DFT results

Calculations on a Zn atom (with a share of the trapped electrons; neighbours O at 1.91 Å; nearest metal Zn at 2.35 Å; 4.54 Å from the defect) at an O vacancy holding one H (charge -1; as H on metal; the missing O was bonded to 1 In, 2 Ga and 1 Zn; nearest metals Ga at 1.9 Å, Ga at 2.2 Å, In at 2.3 Å, Ga at 2.9 Å and Zn at 3.0 Å) in low-density amorphous InGaZnO4 (4.75 g/cm³) with r2SCAN ΔSCF (remark: not checked against measurements; a learned potential made the glass; metals trap two of the electrons, and in HSE06 such forms are almost never as stable as charge +1; without the cell's charged background, about 0.2 eV higher per unit of positive charge) yield a Zn 2p chemical shift in binding energy, referenced to the average of all Zn sites in the defect-free film of 0.43 eV.